DFT results

## Ta3Nb3B8 in P-1
HSE03+SOC results
remark: doubtful: it includes the strain energy of another functional's geometry
energy of mixing from Ta3B4 and Nb3B4 in the Immm structure: -2.348 meV/atom